Computed values

| compound | system | functional | remark | stable charge across the gap of Si0.5Ge0.5 [e] |
|---|---|---|---|---|
| SiO$_{2}$ layer on Si$_{0.5}$Ge$_{0.5}$(001) strained to match silicon in-plane | Si dangling bond (backed by two Si and one Ge, a centre of the Pb family) with added OH near the interface, 0.9 Å from interface 1 on the Si$_{0.5}$Ge$_{0.5}$ side | HISS | one site in one model; shallow levels aren't counted; a lower structure may be missing; includes a wider rearrangement of the stack | 0.00 |